Computed values

rev-vdW-DF2//r²SCAN+rVV10 run on amorphous TiO2 with 4.1 OH per 100 Å² of surface, reaction C4H9S* + H2O → BuSH + OH* at a full inhibitor layer of butanethiol (bound by BuSH + OH* → C4H9S* + H2O; 2.7 per nm²), surface cell area 1.46 nm² (remark: r2SCAN+rVV10 missed its lab check on layers' densities and losses; one patch of a glass that a learned potential made) finished: reaction barrier from the adsorbed state = 0.66 eV, ΔE‡ relative to the separated reactants = -0.10 eV, reaction energy to the adsorbed products, relative to the separated reactants = -0.72 eV, overall energy change of reaction from isolated reactants to isolated products = 0.14 eV, desorption energy of the gaseous by-product = 0.86 eV
ωB97M-V/C-PCM//B3LYP-D4 run on wet-etch step in which aqueous H3O⁺ cleaves the Si-Si bond of the Si cluster model SiH(SiH3)2-SiH3 by acid hydrolysis, 3 extra explicit H2O, [etchant] = 1 M, direct route, no adduct (remark: this method missed its lab check; the change with temperature is unreliable; probably too high, as the hydronium must stay beside the bond) finished: log10 of the reaction rate per bond in 1/s from the Eyring equation at 80 °C with 1 M etchant = -18.4, log10 of the reaction rate per bond in 1/s from the Eyring equation at 160 °C with 1 M etchant = -14.5
r²SCAN + SOC + a Boltzmann size-effect model run on Pd2Ta (space group Immm, no. 71), Fuchs–Sondheimer p = 0, no grain-boundary scattering, averaged over orientations (remark: not checked against measurements; its bulk resistivity comes from a calculation that missed its lab check) finished: resistivity at 295 K for a film thickness of 5 nm = 33.2 μΩ cm, resistivity at 295 K for a film thickness of 10 nm = 26.3 μΩ cm, resistivity at 295 K for a film thickness of 20 nm = 22.6 μΩ cm, resistivity at 295 K for a film thickness of 50 nm = 20.3 μΩ cm
r²SCAN+rVV10 run on Al-doped anatase TiO2 with 2 Al substituting for Ti and 1 oxygen vacancy per 8 formula units, lowest arrangement found, (101) film at 0% biaxial strain, space group P-1, the ideal anatase cell's axes (remark: not checked against measurements; the anatase cell is partly reconstructed; for one orientation of the dopants) finished: cell parameter a = 3.404 Å, lattice constant b = 3.623 Å, c-axis length = 10.292 Å, cell volume divided by the number of formula units = 30.91 Å^3, maximum deviation from 90° of the angles between lattice vectors = 12.5 degrees
GGA-PBEsol run on antipolar Pbca-ZrO2 with 6.25% of the host cations replaced by lead and 3.12% of the oxygen sites left vacant to compensate, zero pressure, one Zr30Pb2O62 SQS (remark: not checked against measurements) finished: energy difference from the polar Pca2_1 phase, E − E(Pca2_1) = -11.6 meV per formula unit
r²SCAN+rVV10 run on biaxially strained H-covered Si(001)-(2×1), ε = −3.0%, reaction H* + H* → H2(g) (recombinative desorption; both atoms leave one Si atom) with both atoms from the first of two neighbouring top atoms that aren't dimerised (SiH-H and SiH-H), 2.22 nm² supercell (remark: this method missed its lab check on barriers) finished: activation energy = 2.08 eV, reverse barrier from the adsorbed products = 0.49 eV, overall energy barrier including desorption (largest rise from any state to a later one) = 2.08 eV
HSE run on V_O+NH near the interface of amorphous HfO2 on amorphous In2O3, in the amorphous HfO2, 1.0 Å away from interface 1 (remark: one site in one model; the passivant doesn't stay bonded at the defect) finished: net spin moment, q = +1 = 1 μB, maximum on-site spin moment from Hirshfeld partitioning, on N, charge state +1 = 0.71 μB
ωB97M-V/SMD//B3LYP-D4 with no outer waters and a literature proton hydration energy run on aqueous-phase deprotonation reaction [Mn(C3H4N2)(H2O)5]²⁺ → [Mn(C3H4N2)(OH)(H2O)4]⁺ + H⁺, ligand, in any protonation state: imidazole (remark: this method missed its lab check; the method's mean absolute error on like measurements is 4.1 log units) finished: acid ionization constant (pK_a) at 25 °C = 10.6, standard Gibbs free energy of reaction at 25 °C = 60.6 kJ mol⁻¹
RPBE ΔSCF on r²SCAN+rVV10 geometries run on bare NiSi(010), in the setting Pnma, whose b is the shortest axis, C atom (in C2H5Zn; bonded to 3 H and C) of reacted ZnEt2 (split into C2H5Zn (on Ni and Si) and C2H5 (on Si)), coverage 0.44 per nm² (remark: its lab check passed, but had no case like this; the thin slab distorts; the surface is metastable, as it has a lower form; other products may be lower) finished: C 1s core-level binding energy relative to E_F (calibrated against one experimental peak) = 284.27 eV
detailed balance with unit sticking on r²SCAN+rVV10//rev-vdW-DF2 run on CF2O adsorbed on Cu(111) (remark: the same calculation in rev-vdW-DF2 missed its lab check on binding energies) finished: lg(k_des/s⁻¹) at T = 200 °C = 12.7, lg(k_des/s⁻¹) at T = 300 °C = 12.9, lg(k_des/s⁻¹) at T = 400 °C = 13.1
transition-state theory on optB88-vdW//r²SCAN+rVV10 (no better than guessing on published processes) run on bare TiN(100) vs. amorphous SiO2 (4.1 OH nm⁻²), initial uptake of tricarbonyl(trimethylenemethane)ruthenium after the inhibitor benzotriazole (100 Pa; a full layer wherever it stays), under 10 Pa of precursor (remark: r2SCAN+rVV10 missed its lab check on sticking probabilities; first steps on ideal surfaces, not a film's selectivity; one patch of a glass that a learned potential made; the reference surface relaxed to a lower form; the slab has a lower form; this approach missed its lab check on selectivity; uptake on SiO2 is rough; uptake on TiN(100) is rough) finished: decades of uptake selectivity, TiN(100) over SiO2, at 150 °C = -69.8, decades of uptake selectivity, TiN(100) over SiO2, at 250 °C = -53.9, decades of uptake selectivity, TiN(100) over SiO2, at 350 °C = -45.3
RPBE//r²SCAN+rVV10 run on initially clean w-ZnO(10-10) after exchanging 6.0 O per nm² for 2 Cl each, reaction O(surface) + 2 HCl(g) → 2 Cl(surface) + H2O(g), 1.34 nm² supercell (remark: not checked against measurements) finished: mean differential reaction energy over the range from zero to this coverage = -1.64 eV, coverage-averaged reaction energy, 4.5 nm⁻² → this coverage = -1.31 eV